First-principles data

Within HSE06, O vacancy near the amorphous HfO₂/amorphous Al₂O₃ interface (z = 1.0 Å into a-Al₂O₃ (z = 0 at interface 2), bonding neighbors: 2 Al, 1 Hf) (remark: one site in one model; shallow levels aren't counted; a lower structure may be missing) is found to have a thermodynamically stable charge state with E_F at the valence band maximum of amorphous HfO₂ of 2 e and a thermodynamically stable charge state for E_F at the a-HfO₂ CBM of 0.00 e.